First-principles data

Q: What does r2SCAN+rVV10 give for MoCl5 adsorbed on a full inhibitor layer of butylphosphonic acid (bound by BuPO3H2 + OH* → PC4H10O3* + H2O; 3.4 per nm²) on a-MoO3 surface (4.1 OH nm⁻²) representing the native oxide of molybdenum (supercell area of 1.46 nm²) (remark: one patch of a glass that a learned potential made)?
A: The closest Mo···O contact, Mo of the molecule to O of an inhibitor is 2.15 Å, the Mo height of the precursor above the pristine layer's top heavy atom is -1.1 Å and the sum of the Bader net atomic charges over the adsorbed molecule is -0.14 e.

Q: What does r2SCAN+rVV10 give for MoO2Cl2 adsorbed on a full inhibitor layer of benzoic acid (bound by PhCOOH + OH* → C7H5O2* + H2O; 3.4 per nm²), less one molecule per cell, on a-SiO2 (4.1 OH/nm²) (supercell area of 1.45 nm²) (remark: one patch of a glass that a learned potential made; the slab has a lower form)?
A: The closest Mo···O contact, Mo of the molecule to O of an inhibitor is 2.33 Å and the sum of the Bader net atomic charges over the adsorbed molecule is -0.05 e.

Task: estimate the r2SCAN+rVV10 result for MoO2Cl2 adsorbed on a full inhibitor layer of methanesulfonic acid (bound by MeSO3H → CH3SO3* + ½ H2; 5.6 per nm²), less one molecule per cell, on TiN(100) (clean surface) (supercell area of 1.78 nm²) (remark: its electronic state is in doubt).
Answer: closest Mo···O contact, Mo of the molecule to O of an inhibitor 2.11 Å, closest O···Ti contact, O of the molecule to Ti of the surface 1.78 Å, Mo height of the precursor above the pristine layer's top heavy atom -0.1 Å and sum of the Bader net atomic charges over the adsorbed molecule -0.58 e